DFT results

## Pd [Fm-3m]
DFT (PBE) results
density of states within about 0.2 eV of the Fermi level: 2.228 states/eV per atom
mean Fermi velocity: 2.757 10⁵ m/s
shear modulus (Hill average): 43.20 GPa
Young's modulus (Hill average): 119.4 GPa
elastic constant C11: 199.8 GPa
elastic constant C12: 152.7 GPa
experiment: shear modulus 43 GPa (polycrystal, coarse-grained, fully dense), Young's modulus 112 GPa (in tension), C11 226 GPa (fcc, single crystal, 298 K), C12 176 GPa (cubic, single crystal)

## polar orthorhombic HfO2 [Pca21], +2% equibiaxial strain in (001)
SevenNet-0 (machine-learned potential) results
energy relative to the unstrained cell: 11.24 meV/atom
mean in-plane stress, positive in tension: 7.407 GPa

## TiMoRh3Co3 [P4mm]
DFT (PBEsol) results
elastic constant C33: 412.5 GPa
elastic constant C44: 193.0 GPa
Poisson's ratio (Hill average): 0.260
longitudinal speed of sound in a polycrystal: 6.754 km/s
transverse speed of sound in a polycrystal: 3.846 km/s
elastic Debye temperature: 549.0 K

## GdCu5 [P6/mmm], -1% uniaxial strain along [11-20]
SevenNet-0 (machine-learned potential) results
energy relative to the unstrained cell: 0.436 meV/atom
uniaxial stress, positive in tension: -0.928 GPa

## Zn2HfSnO6 [R3], at a pressure of 4 GPa
r2SCAN meta-GGA results
calculated band gap: 3.50 eV

## B2NP [R3m]
GFN1-xTB (tight binding) results
mean electron effective mass: 0.70 electron masses

## SnF2Br2 [Cmmm], -1.2% equibiaxial strain in (010)
rVV10 results
energy relative to the unstrained cell: 2.953 meV/atom
mean in-plane stress, positive in tension: -1.433 GPa

## LiNa7O4 [C2/m], on the lattice of LiAg7O4
DFT (PBEsol) results
calculated band gap: 0.92 eV

## ordered Ge0.5Si0.5O2 [Cmmm]
DFT (PBEsol) results
lowest optical phonon at the zone centre (negative if imaginary): 179.0 cm⁻¹

## CuGaI4 [I-4], +2.25% biaxial strain in the (001) plane
DFT (PBE) results
mean electron effective mass: 0.81 electron masses

## ordered Hf0.5Zr0.5S2, ultrathin sheet, +0.8% uniaxial strain along the shortest lattice vector
HSE06@PBE results
calculated smallest direct gap: 2.116 eV

## ZrTaPtZn [P4mm]
DFT (PBEsol) results
density of states within about 0.2 eV of the Fermi level: 0.919 states/eV per atom
mean Fermi velocity: 3.791 10⁵ m/s

## LaLu2ScO6 [P3m1]
revPBE results
calculated band gap: 3.55 eV

## GeBiSbTe4 [C2/m], -1.6% equibiaxial strain in (001)
RPBE results
remark: doubtful: the average over energy may be far from the value at the Fermi level itself, and can even change the other way
density of states within about 0.4 eV of the Fermi level: 0.436 states/eV per atom

## YScTa2O8 [I-4]
MACE-MPA-0 (machine-learned potential) results
lowest optical phonon at the zone centre (negative if imaginary): 58.84 cm⁻¹

## KAgO [I4/mmm], strained +3% in shear between [110] and [001]
DFT (PBEsol) results
energy relative to the unstrained cell: 0.537 meV/atom
shear stress: 0.263 GPa